* hexagonal BaSrPt4Sn2 (P-6m2), 119Sn Mössbauer effect: r2SCAN isomer shift (IS) at the Sn site relative to CaSnO3 or SnO2 1.45 mm/s, Mössbauer quadrupole splitting of tin -1.23 mm/s, EFG V_zz (Sn) 14.9 ×10²¹ V/m², asymmetry parameter of the electric field gradient at Sn 0.00
* tetragonal SrIrPdGaSn (P4/nmm), 119Sn Mössbauer effect: r2SCAN isomer shift (IS) at the Sn site relative to CaSnO3 or SnO2 1.75 mm/s, Mössbauer quadrupole splitting of tin 0.40 mm/s, EFG V_zz (Sn) -4.78 ×10²¹ V/m², asymmetry parameter of the electric field gradient at Sn 0.00
* tetragonal CaFeSn2O6 (P4_2/nmc), 119Sn Mössbauer effect: r2SCAN isomer shift (IS) at the Sn site relative to CaSnO3 or SnO2 0.10 mm/s, Mössbauer quadrupole splitting of tin 0.42 mm/s, EFG V_zz (Sn) -4.85 ×10²¹ V/m², asymmetry parameter of the electric field gradient at Sn 0.49
* half-Heusler MgAuSn (F-43m), 119Sn Mössbauer effect: r2SCAN isomer shift (IS) at the Sn site relative to CaSnO3 or SnO2 1.90 mm/s, Mössbauer quadrupole splitting of tin 0.00 mm/s
* Fe3Sn (Pm-3m), 119Sn Mössbauer spectrum: r2SCAN isomer shift (IS) at the Sn site relative to CaSnO3 or SnO2 1.43 mm/s, Mössbauer quadrupole splitting of tin 0.00 mm/s
* Er2Sn2O7 pyrochlore, 119Sn Mössbauer effect: r2SCAN isomer shift (IS) at the Sn site relative to CaSnO3 or SnO2 0.11 mm/s, Mössbauer quadrupole splitting of tin -0.87 mm/s, EFG V_zz (Sn) 10.5 ×10²¹ V/m², asymmetry parameter of the electric field gradient at Sn 0.00
* antiperovskite Fe3SnN, 119Sn Mössbauer effect: r2SCAN isomer shift (IS) at the Sn site relative to CaSnO3 or SnO2 1.74 mm/s, Mössbauer quadrupole splitting of tin 0.00 mm/s
* rhombohedral MgSn (R-3m), 119Sn Mössbauer effect: r2SCAN isomer shift (IS) at the Sn site relative to CaSnO3 or SnO2 2.36 mm/s, Mössbauer quadrupole splitting of tin 2.17 mm/s, EFG V_zz (Sn) -26.1 ×10²¹ V/m², asymmetry parameter of the electric field gradient at Sn 0.00